Calculated properties

According to r2SCAN meta-GGA, In substituting for Nb in Nb3Te (Pm-3n) (1 in 24) has an energy of substitution of 2.36 eV.

According to HSE06 hybrid DFT, an intermetallic Ba4SrAu5(110) slab (P4/mmm) (d_slab = 11.0 Å) has a density of electronic states g(E) within roughly 0.2 eV on either side of the Fermi level of 0.774 states/eV per atom.

According to r2SCAN meta-GGA, a neutral Sb-on-As antisite in In4AsSb3 (I-42m) (32-atom cell, from the pure elements) has a defect formation enthalpy ΔHf of 0.29 eV.

At the PET-MAD-S 1.6 (machine-learned potential) level, AgCuAl2Se4 (Amm2) shows an isotropic shear modulus μ (Hill approximation) of 22.97 GPa, a VRH Young's modulus of 61.30 GPa, a ν_VRH of 0.334, a polycrystalline longitudinal sound velocity of 4.350 km s⁻¹, a transverse sound velocity vt of the polycrystalline aggregate of 2.171 km s⁻¹ and a Debye temperature (elastic) of 254.8 K.

At the r2SCAN meta-GGA level, the Te_Mn (q = 0) defect in rubidium copper manganese telluride (RbCuMnTe2) (Imm2) (30 atoms/cell) shows a mean outward relaxation of the nearest neighbours around the defect of 0.177 Å and a largest displacement of a host atom of 0.735 Å.

At the N12 level, a (100) film of Y2RhSi2 (about 13 Å thick (on the ordered crystal's own axes), with Lu for the outermost Y) shows an E_vac − EF of 3.31 eV.

At the HSE06 hybrid DFT level, the Ga_Ge defect in Sr3GeO5 (I4/mcm) (substitution level 1/4) shows an energy of substitution of 2.12 eV.

At the HSE06 hybrid DFT level, CaTiGeO5 (C2/c) shows a calculated width of the largest electronic gap close to EF of 4.516 eV and a calculated HOMO-LUMO gap of 4.516 eV.